formula	case	functional	remark	isotropic ¹¹⁵In hyperfine coupling [MHz]	principal ¹¹⁵In hyperfine value (smallest in size) [MHz]	principal ¹¹⁵In hyperfine value (middle in size) [MHz]	principal ¹¹⁵In hyperfine value (largest in size) [MHz]
amorphous phase of InGaZnO4 (270 K/ps quench)	In atom (neighbours O at 2.07, 2.09, 2.15, 2.26 and 2.27 Å; nearest metal Zn at 3.09 Å; 5.61 Å from the defect) at an O vacancy (charge +1; the missing O was bonded to 2 In and 1 Ga; nearest metals In at 2.0 Å, In at 2.1 Å, Ga at 2.3 Å, Ga at 3.5 Å and In at 3.8 Å)	HSE06 on r2SCAN geometries	not checked against measurements; a learned potential made the glass; this method's Ga and In couplings were 30 to 70% too small in two measured radicals; the isotropic part lacks core polarization; this form is never the stable one in HSE06	48.3	46.2	46.6	52.0